Computed values

## Mg$_{2}$Cd$_{3}$SeTe$_{4}$ [Cm]
PBEsol results
m$_{e}$*: 0.11 m_e

## C26H18Se2 [P-1], at 0.5 GPa
HSE06+D3(BJ) results
remark: doubtful
m$_{e}$*: 7.57 m_e

## TlF [Fm$\bar{3}$m]
LDA results
m$_{e}$*: 0.22 m_e

## Ga3Al2P2Sb3 [I-4m2]
r2SCAN results
m$_{e}$*: 0.10 m_e